DFT results

formula	symmetry	method	result
Ba3 O4	P4/nmm, no. 129	r2SCAN	mean atomic volume 19.4 Å^3/atom
Cu6 Mg1 O8	Fm-3m, no. 225	r2SCAN	density ρ 4.86 g/cc; decomposition energy ΔEd (compound minus competing phases) 16 meV/atom; E_coh per atom 4.19 eV atom⁻¹; N(EF) 0.17 per eV per atom
Cu6 F24 Li1 Tl8 Y1	Pm-3, no. 200	PBEsol	maximum local magnetic moment 0.72 μ_B; magnetisation μ0M 0.12 T; energy of the lowest non-ferromagnetic order relative to the ferromagnetic state 2 meV per magnetic atom
Mo2 Re1 Si1	P42/mmc, no. 131	vdW-DF-cx	mean atomic volume 14.3 Å^3/atom
S1 Se2 Zn3(01-13) surface	P3m1, no. 156	r2SCAN+rVV10	surface energy 0.67 J/m2
As3 Ba2 Ta1	Cmcm, no. 63	r2SCAN+rVV10	mean atomic volume 28.2 Å^3/atom
Re23OsAl24Si24	Amm2	r2SCAN	bulk modulus B0 226 GPa
Mg3V2O8	P21/c	r2SCAN+U	mean atomic volume 13.4 Å^3/atom